DFT results

Within r²SCAN, Mg$_{3}$Pd$_{8}$Pt (space group R$\bar{3}$m) is found to have a volume of 17.0 A^3/atom.

CrHf$_{3}$N$_{6}$Ta$_{2}$ (space group C2/m) was studied in BEEF-vdW, where its electronic density of states near the Fermi level (within about 0.4 eV) equals 0.393 states/eV per atom.

Within PBEsol, PbSe$_{2}$Zn (space group Pmc2$_{1}$) is found to have an extinction coefficient at 193 nm of 1.871.

Zn2TiO4 (space group P4322) (+0.75% biaxial strain in the (001) plane) was studied in PBEsol (remark: doubtful), where its hole effective mass (harmonic mean over directions) equals 1.684 m₀.

ZrNb2Mn (space group P4/mmm) (+4.5% uniaxial strain along [110], other dimensions held) was studied in PBEsol, where its electronic density of states near the Fermi level (within about 0.2 eV) equals 0.991 states/eV per atom, its average electron speed at the Fermi level equals 3.535 10⁵ m/s, its E$_{strain}$ equals 19.76 meV atom⁻¹ and its uniaxial stress (tension positive) equals 8.513 GPa.

AlBaO$_{6}$Ti$_{2}$ (space group Cm) was studied in TM (remark: doubtful: it includes the strain energy of another functional's geometry), where its E$_{f}$ equals -2.95 eV atom⁻¹.

Within PET-OMat-S (machine-learned potential), Pb$_{4}$Se$_{3}$SrTe$_{2}$ (space group Cm) (remark: without LO-TO splitting) is found to have a highest-frequency Γ mode without LO–TO splitting of 159 cm⁻¹.

Ca$_{3}$OTe$_{2}$ (space group P$\bar{3}$m1) was studied in PBEsol, where its E$_{f}$ equals -1.84 eV atom⁻¹.

CCdCr$_{2}$ (space group R3m) was studied in r²SCAN+rVV10, where its net magnetic moment μ equals 0.83 μ_B/atom.

SrBi2O4 (space group C2/m) (at 3 GPa) was studied in rev-vdW-DF2, where its electron effective mass m* equals 0.45 m₀.

ordered GaTe$_{0.25}$S$_{0.75}$ (space group Pm) (+3.38% shear strain between [100] and [010]) was studied in SevenNet-0+D3(BJ) (machine-learned potential), where its E$_{strain}$ equals 1.676 meV atom⁻¹ and its tangential stress equals 0.673 GPa.

Pb$_{3}$S$_{5}$Zn$_{2}$ (space group I4/mmm) was studied in PBEsol, where its electron effective mass m* equals 0.19 m₀.

Within r²SCAN, Al$_{4}$Cu$_{2}$NiRh (space group Imm2) is found to have a volume of 12.7 A^3/atom.

Within AM05, CNb$_{2}$Sb MAX phase (space group P6$_{3}$/mmc) is found to have a volume of 15.6 A^3/atom.

CuFe$_{2}$IO$_{6}$ (space group R3) was studied in HISS (remark: not the ground state), where its calculated band gap equals 1.91 eV.

MoS$_{2}$Se$_{4}$Sn$_{2}$ (space group P3m1) (at 3 GPa) was studied in rev-vdW-DF2, where its reflectance at 589 nm equals 41.96 %, its real part of the complex refractive index at 589 nm equals 4.122, its extinction coefficient at 589 nm equals 1.474, its real part of the complex refractive index at 193 nm equals 1.589 and its extinction coefficient at 193 nm equals 2.397.

Ga$_{2}$NSb (space group P3m1) was studied in LDA, where its volume equals 18.5 A^3/atom.

Al7PAs6 (space group R3m) (-1% biaxial strain in the (0001) plane) was studied in r²SCAN, where its lattice parameter along the a axis equals 3.952 Å, its lattice constant c equals 68.81 Å, its theoretical density equals 3.583 g/cc, its nearest-neighbor distance averaged over all atoms equals 2.423 Å, its distance from aluminum to the closest atom in its first coordination shell equals 2.371 Å and its longest center-to-vertex distance in the Al coordination polyhedron equals 2.456 Å.

Within HSE06, ZrO2 (space group P42/nmc) (remark: doubtful) is found to have a hole effective mass (harmonic mean over directions) of 1.220 m₀.

Within LDA+SOC, Au$_{3}$Mn (space group Pm$\bar{3}$m) (remark: not the ground state) is found to have a net magnetic moment μ of 1.07 μ_B/atom.

Within r²SCAN+D3(BJ), SSe$_{7}$TaW$_{3}$ (space group P3m1) is found to have a lattice parameter along the a axis of 3.320 Å, a lattice constant c of 25.85 Å, a theoretical density of 8.864 g/cc, a nearest-neighbor distance averaged over all atoms of 2.525 Å, a distance from tantalum to the closest atom in its first coordination shell of 2.564 Å and a longest center-to-vertex distance in the Ta coordination polyhedron of 2.565 Å.

AcLaSeTe$_{3}$Tl$_{2}$ (space group P1) was studied in HSE06, where its E$_{f}$ equals -1.40 eV atom⁻¹.

Within r²SCAN+rVV10, MoSe$_{2}$ (space group C2/m) (at 2 GPa) is found to have a lattice parameter along the a axis of 13.44 Å, a unit-cell parameter b of 3.286 Å, a lattice constant c of 5.921 Å, a theoretical density of 7.010 g/cc, a nearest-neighbor distance averaged over all atoms of 2.528 Å and a distance from selenium to the closest atom in its first coordination shell of 2.496 Å. When MoSe2 (2H, P63/mmc) at ambient pressure is measured, the density is 6.9 g/cm³.

Within PET-OMat-S (machine-learned potential), WCu4 (space group R-3m) is found to have a C$_{11}$ of 216.7 GPa, a C$_{12}$ of 183.2 GPa, a C$_{13}$ of 99.63 GPa, a C$_{33}$ of 257.6 GPa and a C$_{44}$ of 56.91 GPa.

Within AM05, Al$_{4}$BaCaSe$_{4}$Te$_{4}$ (space group C222) (remark: doubtful: it includes the strain energy of another functional's geometry) is found to have an E$_{f}$ of -0.98 eV atom⁻¹.

Within PBEsol, CoNi$_{6}$Rh (space group P4/mmm) is found to have a calculated band gap of 0.00 eV.

Within r²SCAN-L, SnGeSi6 (space group I-4) (-1.2% biaxial strain in the (100) plane) is found to have an electron effective mass m* of 0.28 m₀.

Within LDA, Al$_{3}$As$_{3}$Ga$_{4}$Sb$_{4}$ (space group Imm2) is found to have a volume of 25.6 A^3/atom.

Within r²SCAN, CdPb$_{2}$SSe$_{2}$ (space group I4mm) (+1.6% biaxial strain in the (001) plane) is found to have a perpendicular strain ε$_{⊥}$ along the (001) normal of -0.615 %.

B$_{2}$In$_{2}$PSb$_{3}$ (space group R3m) was studied in mBEEF (remark: doubtful: it includes the strain energy of another functional's geometry), where its E$_{f}$ equals 0.30 eV atom⁻¹.

HfPt$_{4}$Sb$_{4}$Ti$_{2}$ (space group Ama2) was studied in PBEsol, where its calculated lowest direct bandgap equals 0.758 eV.

CoGe$_{2}$V$_{3}$ (space group P3m1) was studied in PET-OMat-S (machine-learned potential), where its C$_{44}$ equals 35.15 GPa, its Hill-averaged Poisson ratio equals 0.384, its polycrystalline longitudinal sound velocity equals 5.442 km/s, its transverse wave speed c$_{T}$ in a polycrystalline solid equals 2.365 km/s and its Debye temperature from elastic constants equals 336.3 K.